Computed values

Compound; Space group; Case; Theory; Remark; Result; experiment
K3GaS3; P21/c; (011) surface; DFT-r2SCAN; -; surface formation energy 0.32 J/m²; -
cubic perovskite TlMgF3; -; -; DFT-HSE06; -; volume 13.9 Å3/atom; -
rhombohedral Co3Os4; R-3m; -; DFT-r2SCAN; -; "crystal density 16.37 g/cm3; decomposition energy (negative if stable) 439 meV atom⁻¹; cohesive energy E_c 6.23 eV/atom; total DOS at the Fermi energy 0.88 per eV per atom"; -
tetragonal Sr3Si2; P43212; -; the study of doping limits (r2SCAN, against HSE06's band edges); -; "p-type doping limit above the VBM -0.17 eV; CBM energy minus n-type Fermi-level pinning energy -0.125 eV"; -
tetragonal In2SnTe; I-42d; -; DFT-HSE06; -; magnetization M 0.00 Bohr magnetons per atom; -
α-Ta2C; P-3m1; -; DFT-PBEsol; -; formation enthalpy -0.66 eV/atom; formation enthalpy = -197.5 kJ/mol (298 K)
(010)-oriented orthorhombic YPdSn2 surface; Cmcm; -; DFT-r2SCAN; -; E_vac − E_F 3.99 eV; -
SnTa2O6; C2/c; O on Ta's site; r2SCAN, against HSE06's band edges; -; "acceptor energy level E_A measured from the top of the valence band 0.57 eV; depth ΔE of the deepest defect level from the closer of E_c and E_v 0.76 eV"; -
Pb3TeO6; C2/m; (111) surface; r2SCAN+rVV10; a learned potential puts a cut that couldn't be used 0.10 J/m² lower; "semi-local DFT electron affinity (EA) 3.21 eV; VBM depth below vacuum (semi-local functional) 5.41 eV"; -
orthorhombic Pa2AuZn3; Fmmm; -; DFT-r2SCAN; -; volume 19.5 Å3/atom; -
orthorhombic Sc2TiO5; Cmc21; -; derived from a search for surface states (r2SCAN); may differ on a face or cut of like energy; surface-to-bulk band gap ratio (semilocal DFT) 92 %; -
rhombohedral SrCa6O(PO4)4; R-3m; -; DFT-r2SCAN; -; "shear modulus G 48 GPa; tensile modulus 124 GPa"; -